First-principles data

- TiNb2Rh (space group P4mm): r2SCAN meta-GGA shear modulus G 58.4 GPa, modulus of elasticity 159 GPa, Poisson's ratio 0.36, theoretical density 8.48 g/cm^3, B 185 GPa, AU 0.46
- Gd2ReO5 (space group P4/n, tetragonal): r2SCAN meta-GGA Gd spin moment magnitude (with SOC) 6.83 Bohr magnetons